## MgZnSe2 (space group P-4m2), Br on Se's site, an ordered alloy
r2SCAN+rVV10 results
Bader charge on Br for defect charge state q = +1: -0.79 e

## rhombohedral lanthanum aluminum oxide, bromine on the oxygen site
r²SCAN results
Bader charge on Br for defect charge state q = +1: -0.76 e